Crystal, Space group, Functional, Result
tetragonal SrNi₃O₄, "P4/mmm, No. 123", r²SCAN, density of states within about 0.2 eV of the Fermi energy 0.443 states/eV per atom; highest spin moment of any atom 0.967 μB
monoclinic BiAs₂ScSe₂Te₄, "Pm, No. 6", r2SCAN+rVV10, electron effective mass m* 0.30 m0